[rev-vdW-DF2//r²SCAN+rVV10] initially clean m-ZrO2(-111) with substitutional S_O at an areal density of 1.5 nm⁻², reaction O(surface) + 1/2 S2(g) → S(surface) + 1/2 O2(g), 1.33 nm² surface cell (remark: not checked against measurements): integral reaction energy at this coverage, averaged from zero coverage = 1.37 eV